Q: What does PBEsol give for a (10-10) film of AgTiGe (about 12 Å thick (on the ordered crystal's own axes), with Zn for the outermost Ag)?
A: The average DOS within approximately ±0.2 eV of the Fermi level is 0.703 states/eV per atom, the near-EF spin polarization is -4.90 % and the largest on-site spin moment is 0.437 μB.

Q: What does LDA give for a slab cut parallel to the (001) plane of Ru (ruthenium) (about 10 Å thick, with Co for the outermost Ru)?
A: The average DOS within approximately ±0.2 eV of the Fermi level is 1.752 states/eV per atom, the near-EF spin polarization is -26.20 % and the largest on-site spin moment is 1.176 μB.

Task: estimate the LDA result for Pt₃Cd (space group #221).
Answer: average DOS within approximately ±0.2 eV of the Fermi level 1.002 states/eV per atom

Task: estimate the PBE result for ordered NiSi₀.₅Ge₀.₅(010) (space group #26) (17.3 Å film).
Answer: average DOS within approximately ±0.2 eV of the Fermi level 0.441 states/eV per atom